Simulation summary

According to PET-OMat-S (machine-learned potential), TiMo₂Ni₉ in R3m, no. 160 has a mean atomic volume of 11.8 Å³ per atom.